r2SCAN meta-GGA run on BiF6Ti (R-3), +0.75% uniaxial strain along [0001] finished: volume = 15 Å^3/atom